Simulation summary

- Sr2Ca4TeSe2S3 [C2]: DFT-PBEsol Γ-point frequency of the computational cell's topmost phonon branch 249.7 1/cm, ΔH_mix relative to Sr2Ca4TeSe5 (C2) and Sr2Ca4TeS5 (C2) 5.563 meV atom⁻¹, hole conductivity effective mass (directional harmonic mean) 0.434 m0